* Nb6GaTe (Pm-3), (201) surface: DFT (PBEsol) work function 4.04 eV